DFT results

We ran LAK on r2SCAN geometries on an O atom (bonded to 2 In and 1 Ga; 1.49 Å from the defect) at interstitial H (charge +1; as a hydroxyl; nearest metals Ga at 2.4 Å, Ga at 2.4 Å, Ga at 2.4 Å, In at 2.8 Å and In at 2.9 Å) in amorphous In-Ga oxide (In:Ga = 2:1) (remark: such values missed their lab check; a learned potential made the glass; the sign means little, as η is near 1) and found that its quadrupole coupling C_Q of ¹⁷O is -2.27 MHz.
We ran HSE06+D3(BJ) on Mo_Al near the interface of monolayer MoS2 capped with amorphous Al2O3 (2.3 Å into the amorphous Al2O3 from interface 1, at a site bonded to 4 O, Fermi level at the VBM of monolayer MoS2, against bcc Mo and fcc Al) (remark: one site in one model; includes a wider rearrangement of the stack; not converged with the cell's size; a broken-symmetry spin state; its depth differs with its charge; a hybrid's energy for a metal is a doubtful reference; not checked against measurements) and found that its formation energy (charge -1) is 8.65 eV.
We ran DD-PBE0 on HSE06 geometries on a defect pair of N replacing O and an interstitial H atom (N_{O}–H_{i}) in o-HfO2 (Pca21) (charge +1, spin 1/2, on the O site with 3 Hf at a mean 2.10 Å, about C1 symmetry, nucleus: H with 1 N at 1.02 Å and 1 Hf at 2.56 Å, part of the defect, 1.02 Å from the atom with the most spin) (remark: this charge is never the stable one; the electron may be partly the host's own) and found that its isotropic ¹H hyperfine coupling a is -30.9 MHz, its axial ¹H hyperfine coupling b (A∥ = a + 2b) is 23.1 MHz and its net spin on the atom (in its Voronoi cell) is 0.032 electrons.
We ran RPBE at r2SCAN's lattice on B on Ga's site next to a vacancy of Ga in wurtzite GaN (P63mc) (charge 0, C1 symmetry, local vibrational mode: the highest of 6) (remark: the ground state's spin is unsure) and found that its harmonic wavenumber is 813 cm-1.
We ran r2SCAN meta-GGA on the recoil ejection of SiH2 from the surface of H-terminated Si(110) (one H per surface Si) after addition of 0.8 HCl per nm² (1.25 nm² cell, 0 K, initial velocity along the outward normal given to the whole SiH2 unit, which is anchored by 2 Si-Si bonds and whose Si sits 1.36 Å below the top atom) (remark: Bader's method divides the host's own bonds unreliably) and found that its Bader charge of the kicked Si (before the kick) is 1.34 e and its mean Bader charge of the Si bonded to it (before the kick) is 0.58 e.
When Si3H8/C54-TiSi2(111) (Si termination, F precoverage 15.4 nm⁻²) (surface cell area 1.36 nm²) is calculated with rev-vdW-DF2 (remark: this method missed its lab check on clean surfaces; the surface itself rearranges; the layer rearranges into a lower form than its reference; an adsorbed state may be short-lived; it may split as it lands; the layer has a lower arrangement that the search missed; may include a further rebuilding of the surface), the adsorption energy (negative if bound) is -0.32 eV.
When the band of the symmetric C-H stretch of CH3 bonded to N (2 modes per cell) at the reacting site after the step N-Hf(NH2)(NMe2)2* + NH3 → N-Hf(NH2)2(NMe2)* + HNMe2 (earlier: Hf(NMe2)4 binds at N-H and loses NMe2 as HNMe2, then NH3 replaces the grafted group's NMe2 with NH2, releasing HNMe2) on β-Si3N4(0001) with 6.0 NH2 and 6.0 NH per nm² (1.5 nm² cell) is calculated with rev-vdW-DF2 (remark: such values missed their lab check in r2SCAN+rVV10; the product may have lower forms), the harmonic wavenumber (intensity-weighted mean) is 2830 cm-1.
When the O atom (of those within 4 Å) whose 1s level changes most at an O vacancy holding one H (charge -1; with two electrons trapped on metals) in amorphous indium gallium zinc oxide with an atomic ratio of In:Ga:Zn = 2:1:2 is calculated with LAK on r2SCAN geometries (remark: such values missed their lab check; a learned potential made the glass; most sites may ionize in a larger cell; some sites aren't minima in HSE06; some sites include a lasting rearrangement of the glass; most sites are probably less stable than at charge +1), the size of the quadrupole coupling C_Q of ¹⁷O (mean over 25 sites) is 3.28 MHz, the size of the quadrupole coupling C_Q of ¹⁷O (lowest of 25 sites) is 1.53 MHz, the size of the quadrupole coupling C_Q of ¹⁷O (highest of 25 sites) is 5.95 MHz, the scatter (1σ) of the size of the quadrupole coupling C_Q of ¹⁷O (over 25 sites) is 1.10 MHz, the size of the quadrupole coupling C_Q of ¹⁷O (mean over the 3 sites where it's bonded to 3 In and 1 Zn) is 1.93 MHz and the size of the quadrupole coupling C_Q of ¹⁷O (mean over the 3 sites where it's bonded to 1 In, 1 Ga and 1 Zn) is 4.24 MHz.
We ran r2SCAN meta-GGA on N on O's site in anatase TiO2 (I41/amd) (net spin 1 μB at charge +6 and 0 μB at charge +5, in a metastable form at charge +5) (remark: it has rearranged away from the named sites; one charge is never the lowest (negative U); an unsure charge correction; from an extrapolated curve; such barriers missed their lab check, and real ones can be far lower) and found that its Marcus capture barrier (electron capture at charge +6) is 0.00 eV.
When an In atom (with a share of the trapped electrons; neighbours O at 2.18, 2.24 and 2.33 Å; nearest metal Zn at 3.04 Å; 1.95 Å from the defect) at an O vacancy holding one H (charge -1; as H on metal; the missing O was bonded to 3 In; nearest metals In at 1.9 Å, In at 2.2 Å, In at 2.2 Å, Zn at 3.5 Å and Zn at 3.5 Å) in amorphous indium gallium zinc oxide with an atomic ratio of In:Ga:Zn = 3:1:2 is calculated with r2SCAN meta-GGA (remark: a learned potential made the glass; it may ionize in a larger cell; metals trap two of the electrons, and in HSE06 such forms are almost never as stable as charge +1; includes a lasting rearrangement of the glass), the gain of s electrons in the atom's sphere (relative to the same atom without the defect) is 0.34.
When the reaction Ir(hfac)(CO)2* → Ir(hfac)(CO)* + CO* on Ir(111) precovered with 4.3 C2H5 per nm² (1.61 nm² cell, hfac: hexafluoroacetylacetonate) is calculated with harmonic transition-state theory on r2SCAN+rVV10//rev-vdW-DF2 (remark: the same calculation in rev-vdW-DF2 missed its lab check on clean surfaces' barriers; any barrier to entering the layer is left out; may be too fast, as any rise to the separated fragments isn't counted), the log10 of the reaction probability per collision from the gas (300 °C, if the layer doesn't block it) is 0.0.
We ran r2SCAN meta-GGA on an O atom (bonded to 4 In; 3.27 Å from the defect) at an O vacancy (charge +2; the missing O was bonded to 1 In, 1 Ga and 1 Zn; nearest metals In at 2.2 Å, Ga at 2.5 Å, Zn at 2.7 Å, Zn at 2.7 Å and In at 3.5 Å) in amorphous indium gallium zinc oxide with an atomic ratio of In:Ga:Zn = 3:2:1 (remark: not checked against measurements; a learned potential made the glass; without the cell's charged background, about 0.2 eV higher per unit of positive charge; with the core hole its sign may differ) and found that its initial-state O 1s binding-energy shift (relative to its element's mean in the defect-free film) is 0.17 eV and its initial-state O 1s binding-energy shift (relative to the same atom without the defect) is 0.18 eV.